DFT results

Q: What does HSE12s give for cubic Rh-Ga compound Rh₃Ga(111) surface in Pm3̄m (13.1 Å film)?
A: The work function φ is 4.89 eV.

Task: estimate the HSE06 result for orthorhombic palladium gallium germanide Pd₈GaGe₂(001) surface in Immm (5.8 Å film).
Answer: work function φ 5.00 eV

Task: estimate the BEEF-vdW result for monoclinic Ru-Rh-Pt compound Ru₂Rh₃Pt₄(100) surface in C2/m (21.8 Å film).
Answer: work function φ 5.25 eV

Q: What does optB88-vdW give for delta-Pd₂Al₃(112̄0) surface (6.3 Å film)?
A: The work function φ is 4.59 eV.

Task: estimate the r2SCAN result for tetragonal Ta-Ru compound Ta₅Ru(110) surface in P4/mmm (4.5 Å film).
Answer: work function φ 4.52 eV

Q: What does r2SCAN give for rhombohedral Fe-Ga compound Fe₆Ga(0001) surface in R3̄m (17.1 Å film)?
A: The work function φ is 3.75 eV.

Task: estimate the LDA+U result for triclinic strontium copper oxide SrCuO₄(001) surface in P1̄ (12.2 Å film).
Answer: work function φ 4.96 eV

Q: What does vdW-DF3-opt1 give for a Cl_{Ge}× center in a sheet of Y₂GeCl₂ (45-atom cell)?
A: The work function φ is 4.03 eV.

Q: What does v2-sregTM give for a slab cut parallel to the (001) plane of La-Pd-In compound LaPdIn₂ (about 11 Å thick, with Sn for the outermost In)?
A: The work function φ is 4.26 eV.

Task: estimate the rVV10 result for a Cs_{K} center in a sheet of KOsOCl₄ (1 in 4).
Answer: work function φ 6.69 eV

Q: What does PBEsol give for hexagonal Ta₃NbC₂N₂(112̄0) surface in P6̄m2 (6.0 Å film)?
A: The work function φ is 4.31 eV.

Task: estimate the HSE06 result for the (11-20) surface of TiTaCN in R3m (6.1 Å film).
Answer: work function φ 3.79 eV

Q: What does r2SCAN give for tetragonal Ni-Al compound Ni₈Al(001) surface in I4/mmm (5.2 Å film)?
A: The work function φ is 4.93 eV.

Task: estimate the PBEsol result for the (010) surface of Pt3Ni2Al in Cmmm (17.4 Å film).
Answer: work function φ 5.24 eV

Q: What does HSE06 give for tetragonal Hf-Nb-Au compound HfNbAu(100) surface in P4/nmm (8.5 Å film)?
A: The work function φ is 3.72 eV.

Q: What does r2SCAN give for rhombohedral Ba-Pd-Ga compound BaPd₂Ga(112̄0) surface in R3̄m (8.8 Å film)?
A: The work function φ is 3.09 eV.

Task: estimate the r2SCAN result for monoclinic gold tin antimonide AuSn₄Sb(001) surface in C2/c (5.9 Å film).
Answer: work function φ 4.34 eV

Q: What does WC give for a (110) film of MgIrZn (about 9 Å thick, with Al for the outermost Mg)?
A: The work function φ is 4.86 eV.

Experimentally, V2O3 (R-3c) has a work function of 4.9 eV (average for clean surface).
Task: estimate the r2SCAN+D3(BJ)-ATM result for corundum-type V₂O₃(112̄0) surface in R3̄c (7.2 Å film) (remark: doubtful: the result may owe much to the strain of another method's geometry).
Answer: work function φ 4.18 eV

Q: What does HSE06 give for hexagonal niobium nickel silicide Nb₂Ni₃Si(101̄0) surface in P6₃/mmc (12.5 Å film)?
A: The work function φ is 4.09 eV.

Q: What does HSE06 give for monoclinic Ni-Au-Sn compound NiAu₂Sn₄(110) surface in C2/m (7.7 Å film)?
A: The work function φ is 4.33 eV.

Q: What does PBEsol give for monoclinic La-Ag-Al compound La₃Ag₂Al₄(110) surface in C2/m (8.5 Å film)?
A: The work function φ is 3.36 eV.

Task: estimate the BEEF-vdW result for the (110) surface of TiNbMoZn in P4mm (6.9 Å film).
Answer: work function φ 4.66 eV

Q: What does LDA give for tetragonal Pt-Al compound Pt₅Al(110) surface in P4/mmm (7.9 Å film)?
A: The work function φ is 5.64 eV.

Q: What does r2SCAN+rVV10 give for the (100) surface of Nb2NiGe2 in C2/m (8.6 Å film)?
A: The work function φ is 4.34 eV.

Q: What does rev-vdW-DF2 give for the (11-20) surface of BaMgZn2Ga2 in P-3m1 (4.4 Å film) (remark: doubtful)?
A: The work function φ is 3.85 eV.

Q: What does PBEsol give for cubic manganese telluride MnTe₂(001) surface in Pa3̄ (6.3 Å film)?
A: The work function φ is 4.40 eV.

Q: What does PBEsol give for the (10-11) surface of Ti6Ni7 in R-3m (4.0 Å film)?
A: The work function φ is 4.12 eV.

Task: estimate the HSE06 result for a slab cut parallel to the (001) plane of Mn-Zn compound Mn₂Zn₅ (about 10 Å thick ({11-23} on the underlying hexagonal axes), with Cr for the outermost Mn).
Answer: work function φ 3.82 eV

Task: estimate the r2SCAN+rVV10 result for tetragonal Co-Pt compound Co₄Pt₃(101) surface in I4/mmm (7.9 Å film).
Answer: work function φ 4.91 eV

Task: estimate the HSE06 result for monoclinic Rh-Cu compound Rh₅Cu(110) surface in C2/m (6.8 Å film).
Answer: work function φ 4.37 eV

Q: What does BLYP give for tetragonal LaRuNAs(100) surface in P4/nmm (4.0 Å film)?
A: The work function φ is 2.54 eV.